Computed values

- hexagonal AlCu<sub>6</sub>Mg (P-6m2), neutral Al on the Cu site (site 1 of 2), 24 atoms per supercell: HSE06 (remark: doubtful) density of states within about 0.4 eV of the Fermi energy 0.268 states/eV per atom
- rhombohedral Ag<sub>3</sub>Se<sub>3</sub>Sn (R-3), neutral Se on the Sn site, supercell size: 28 atoms, reference: pure elements: HSE06 (remark: doubtful: it includes the strain energy of another functional's geometry) E<sub>form</sub> 2.17 eV
- tetragonal SSiY<sub>2</sub> (I4<sub>1</sub>/amd), (101) face, 10.1 Å thick film: HSE06 density of states within about 0.2 eV of the Fermi energy 0.160 states/eV per atom
- monoclinic Ge<sub>3</sub>Si<sub>2</sub> (C2/c), neutral Ge on the Si site (next to 4 Ge), Ge-rich case, periodic cell with 50 atoms: PBEsol E<sub>form</sub> 0.01 eV
- monoclinic As<sub>2</sub>B<sub>4</sub>PSb (Cm), neutral vacant B site (next to 1 As, 2 P and 1 Sb), supercell size: 48 atoms, reference: pure elements: OFR2 (remark: doubtful: it includes the strain energy of another functional's geometry) E<sub>form</sub> 2.18 eV
- NbW2Ge2Si4 (I4mm), (110) surface, 4.6 Å film: PBEsol density of states within about 0.2 eV of the Fermi energy 0.589 states/eV per atom
- rhombohedral Pt<sub>4</sub>Rh (R-3m), (10-11) face, 4.8 Å thick film: PBEsol vacuum work function 5.75 eV
- tetragonal B<sub>2</sub>Ta<sub>3</sub> (P4/mbm), Na at the Ta position (12-fold site), on 1 of 18 sublattice sites: SCAN (remark: doubtful: it includes the strain energy of another functional's geometry) ΔE<sub>sub</sub> 4.06 eV
- tetragonal Co<sub>2</sub>CsS<sub>2</sub> (I4/mmm), (101) face, 10.7 Å thick film: PBEsol magnetic moment 0.14 μB/atom
- monoclinic C<sub>3</sub>N<sub>2</sub>Zr<sub>5</sub> (C2/m), Nb at the Zr position (site 3 of 3), on 1 of 15 sublattice sites: r2SCAN ΔE<sub>sub</sub> 1.30 eV
- Mg2TeCl2 (R-3m), Bi substituting for Te, 1 in 7: sX-LDA (remark: doubtful: a missing or small moment may come from starting with too little spin, or none) calculated largest gap near E<sub>F</sub> 0.900 eV, net spin magnetisation per cell 0.000 Bohr magnetons, highest spin magnetic moment among all atomic sites 0.000 Bohr magnetons
- monoclinic S<sub>4</sub>SnZr (P2<sub>1</sub>), (100) face, 12.5 Å thick film: HSE12 valence band maximum below the vacuum level 7.34 eV